First-principles data

Ba_Sr in AlSr₂Zn₇ (space group C222) (sublattice concentration 1/6) was studied in HSE06, where its density of states within about 0.4 eV of the Fermi level equals 0.416 states/eV per atom.

Within r2SCAN, Mg₃Ni₂O₆ (space group I4/mmm) is found to have a density of states within about 0.4 eV of the Fermi level of 0.207 states/eV per atom, a spin polarisation near the Fermi level of 43.72 % and a largest spin moment on one atom of 0.780 μB.

Within optB86b-vdW, Al₃Cu₂Rh (space group P4/mmm) is found to have a density of states within about 0.4 eV of the Fermi level of 0.330 states/eV per atom.

Au_Ag in Ag₂Al₅Sr (space group Immm) (sublattice concentration 1/8) was studied in HSE06, where its density of states within about 0.4 eV of the Fermi level equals 0.254 states/eV per atom.

A neutral Sc vacancy in Sc4PS4 (space group I4/m) (36-atom cell) was studied in HSE06, where its density of states within about 0.4 eV of the Fermi level equals 0.133 states/eV per atom.

Within r2SCAN, ordered Sn₀.₃₇₅Ge₀.₆₂₅ (space group Fmm2) is found to have a density of states within about 0.4 eV of the Fermi level of 0.062 states/eV per atom.

V_Mo× in Chevrel-phase Mo₆Se₈Y (30-site supercell) was studied in GFN1-xTB (tight binding), where its density of states within about 0.4 eV of the Fermi level equals 0.808 states/eV per atom.

Within r2SCAN, CuGa₄ (space group P3₁21) is found to have a density of states within about 0.4 eV of the Fermi level of 0.326 states/eV per atom.

Within PBEsol+SOC, CeCuLaMg₄Pt (space group Amm2) is found to have a density of states within about 0.4 eV of the Fermi level of 1.449 states/eV per atom, a largest spin moment on one atom of 0.569 μB, a largest orbital moment on one atom, in size of 0.689 μB and an energy of mixing from Mg4La2PtCu and Mg4Ce2PtCu in the Amm2 structure of -4.478 meV/atom.

Ge_Fe in strontium iron niobate (space group Fm3̄m) (sublattice concentration 1/4) was studied in PBEsol, where its density of states within about 0.4 eV of the Fermi level equals 0.242 states/eV per atom, its spin polarisation near the Fermi level equals -81.87 %, its net spin moment of the cell equals 2 μB and its largest spin moment on one atom equals 0.618 μB.

Co substituting for Ni in FeNiAu2 (space group P4mm) (1 in 8) was studied in HSE06, where its density of states within about 0.4 eV of the Fermi level equals 0.327 states/eV per atom, its spin polarisation near the Fermi level equals -30.39 %, its net spin moment of the cell equals 34.53 μB and its largest spin moment on one atom equals 3.465 μB.

Within r2SCAN, As₂GaPd₇ (space group I4/mmm) is found to have a density of states within about 0.4 eV of the Fermi level of 0.359 states/eV per atom.